{"compound": "Mg2Pd8Te", "space_group": "Immm", "method": "DFT-r2SCAN", "absorption cross section per particle volume (C_abs/V) for a small sphere immersed in water, 400 to 700 nm [μm²/μm³]": 20, "absorption cross section per particle volume (C_abs/V) for a small sphere immersed in water, 700 to 1350 nm [μm²/μm³]": 5.1}